Simulation summary

Formula; Space group; Case; Method; Remark; Surface energy [J/m²]
NiZr2N2(110); I4/mmm; spin-unpolarized; r2SCAN meta-GGA; -; 1.69
Ga3W(NO2)4(NO3)16(1-10); P1; -; r2SCAN+rVV10; perhaps lowered by a distortion; 0.21
CdV2O6; C2/m; (20-1) surface; r2SCAN meta-GGA; -; 0.43
Sc2N; P-3m1; (01-11) surface; r2SCAN meta-GGA; -; 1.35
Hf2Ni6Pt(111); C2/m; spin-unpolarized; r2SCAN meta-GGA; -; 2.40
Pt3Ge(110); C2/m; -; r2SCAN meta-GGA; -; 1.34
In2SnBi(102); P4mm; -; RPBE; -; 0.18
YNiPb(0001); P63mc; spin-unpolarized; r2SCAN meta-GGA; -; 1.18
Mo2Te3Se; P3m1; (10-15) surface; r2SCAN+rVV10; may be polar; 0.88
tetraphosphorus heptoxide(012); P21/c; -; r2SCAN+rVV10; -; 0.17
Mg15HgTe8S8(100); C2; -; r2SCAN meta-GGA; -; 0.62
CrSnSbO6(210); P42nm; -; r2SCAN+U; may be polar; 1.69